DFT results

| Crystal | Space group | System | Theory | Remark | Isotropic part of the ¹³⁹La hyperfine tensor [MHz] | ¹³⁹La dipolar hyperfine term A_dip (A∥ = A_iso + 2A_dip) [MHz] |
|---|---|---|---|---|---|---|
| hexagonal lanthanum oxide | - | Hf_La–F_O center, charge -1, spin 1/2, on the O site with 6 La at a mean 2.73 Å, about C1 symmetry, nucleus: La with 7 O at 2.30 to 2.90 Å, 3.7 Å from the atom with the most spin | r2SCAN on HSE06 geometries | the cell is far too small for this state; the isotropic part lacks core polarization | 18.3 | 6.52 |
| corundum (alumina) | - | La_Al–La_Al center, charge -1, spin 1/2, about C1 symmetry, nucleus: La with 9 O at 2.17 to 3.02 Å, part of the defect, 3.29 Å from the atom with the most spin | r2SCAN on HSE06 geometries | hardly checked against measurements for such a metal; the orbital term is left out, and may be large; the isotropic part lacks core polarization | 304 | 29.7 |
| monoclinic ZrO2 | P21/c | Al on Zr's site next to La on Zr's site, charge -1, spin 1/2, about C1 symmetry, nucleus: La with 7 O at 2.24 to 2.52 Å, part of the defect, 2.5 Å from the atom with the most spin | HSE06 | this charge is never the stable one; the isotropic part lacks core polarization | 78.2 | 19.4 |